Computed values

Q: What does PBEsol give for a neutral Cu vacancy defect in Ag5Cu [P4/mmm, no. 123] (supercell size: 24 atoms, chemical potential limit: Cu-rich)?
A: The ΔEf is 0.65 eV.

Task: estimate the PBEsol result for a neutral Cu vacancy defect in PtCu [I41/amd, no. 141] (supercell size: 32 atoms, chemical potential limit: Pt-rich).
Answer: ΔEf 1.31 eV

Q: What does HSE06 give for a neutral Zr vacancy defect in ZrPtS3Te [P3m1, no. 156] (24-atom supercell, elemental reference states) (remark: doubtful: it includes the strain energy of another functional's geometry)?
A: The ΔEf is 9.09 eV.

Task: estimate the r2SCAN+rVV10 result for a neutral O vacancy defect (site 2 of 3) in Li4Fe3CoO8 [C2/m, no. 12] (32-atom supercell, elemental reference states) (remark: doubtful: it includes the strain energy of another functional's geometry).
Answer: ΔEf 3.66 eV

Q: What does PBEsol give for a neutral Sn vacancy defect (next to 4 Ge) in ordered Sn0.4Ge0.3Si0.3 [Cm, no. 8] (30-atom supercell, elemental reference states)?
A: The ΔEf is 0.01 eV.

Q: What does PBEsol give for a neutral Ba vacancy defect in BaAgInP2 [C2/m, no. 12] (30-atom supercell, elemental reference states)?
A: The ΔEf is 3.79 eV.

Task: estimate the r2SCAN result for a neutral Nb antisite on the Al site (site 3 of 5) in Nb2MoAl9 [C2/m, no. 12] (36-atom supercell, elemental reference states).
Answer: ΔEf 1.92 eV

Task: estimate the MS-B86bl result for a neutral Ge-on-Ti antisite in TiNi6Ge [P4/mmm] (32-atom cell, from the pure elements) (remark: doubtful: it includes the strain energy of another functional's geometry).
Answer: ΔEf 0.81 eV

Task: estimate the PET-OMat-S (machine-learned potential) result for a neutral S antisite on the Te site (site 1 of 4) in ordered Mg0.2Hg0.8S0.2Te0.8 [Imm2, no. 44] (50-atom supercell, elemental reference states).
Answer: ΔEf 0.13 eV

Task: estimate the r2SCAN result for a neutral Sn vacancy defect in SnGe5Se5Te [P3m1, no. 156] (48-atom supercell, elemental reference states) (remark: doubtful: it includes the strain energy of another functional's geometry).
Answer: ΔEf -0.01 eV

Task: estimate the r2SCAN result for a neutral Cu vacancy defect (site 4 of 4) in Mg3YCu8 [Cm, no. 8] (36-atom supercell, elemental reference states).
Answer: ΔEf 1.34 eV

Task: estimate the HSE06 result for a neutral Mg vacancy in MgGa3 [Pm-3m] (32-atom cell, Ga-rich) (remark: doubtful: it includes the strain energy of another functional's geometry).
Answer: ΔEf 0.09 eV

Task: estimate the HSE06 result for a neutral Ti vacancy defect in Ti2AlO [P63/mmc, no. 194] (32-atom supercell, elemental reference states) (remark: doubtful: it includes the strain energy of another functional's geometry).
Answer: ΔEf 1.98 eV

Q: What does LDA give for a neutral Fe vacancy in Ba2FeNbO6 [Fm-3m] (40-atom cell, from the pure elements) (remark: not the ground state; doubtful: it includes the strain energy of another functional's geometry)?
A: The ΔEf is 5.08 eV.

Task: estimate the AM05 result for neutral H in an interstitial position in BaIrGa2 [P63/mmc, no. 194] (32-atom supercell, elemental reference states) (remark: doubtful: it includes the strain energy of another functional's geometry).
Answer: ΔEf -0.56 eV

Task: estimate the MACE-MPA-0 (machine-learned potential) result for a neutral Co vacancy defect (next to 6 Al and 2 Ti) in TiCo6Al5 [Cmmm, no. 65] (36-atom supercell, elemental reference states).
Answer: ΔEf 1.32 eV

Q: What does MS-B86bl give for a neutral Ge vacancy in LaNiGe [P4/nmm] (24-atom cell, from the pure elements) (remark: doubtful: it includes the strain energy of another functional's geometry)?
A: The ΔEf is 2.87 eV.

Task: estimate the MACE-MPA-0 (machine-learned potential) result for a neutral Zn antisite on the Cu site (6-fold site) in Cu5ZnO8 [F-43m, no. 216] (28-atom supercell, elemental reference states).
Answer: ΔEf -1.36 eV

Task: estimate the PBEsol result for a neutral Ni-on-Pt antisite (next to 3 In, 4 La, 1 Ni and 3 Pt) in La2Pt3NiIn2 [P3m1] (32-atom cell, from the pure elements).
Answer: ΔEf 1.11 eV

Q: What does HSE06 give for neutral O in an interstitial position in Sr2Bi3 [Pnna, no. 52] (supercell size: 40 atoms, chemical potential limit: Bi-rich) (remark: doubtful: it includes the strain energy of another functional's geometry)?
A: The ΔEf is -2.29 eV.

Q: What does MACE-MPA-0 (machine-learned potential) give for a neutral P self-interstitial in In5AlP3As3 [P1, no. 1] (24-atom supercell, elemental reference states)?
A: The ΔEf is 1.77 eV.

Q: What does vdW-DF-cx give for a neutral O vacancy defect (site 2 of 4) in LaScGe2O7 [C2, no. 5] (33-atom supercell, elemental reference states) (remark: doubtful: it includes the strain energy of another functional's geometry)?
A: The ΔEf is 3.45 eV.

Q: What does PBEsol give for a neutral Nb vacancy defect (site 3 of 5) in Nb14ZnSn [P4/mmm, no. 123] (32-atom supercell, elemental reference states)?
A: The ΔEf is 1.82 eV.

Q: What does r2SCAN give for a neutral Ti antisite on the Al site in TiCu2Al [P63/mmc, no. 194] (32-atom supercell, elemental reference states)?
A: The ΔEf is 1.65 eV.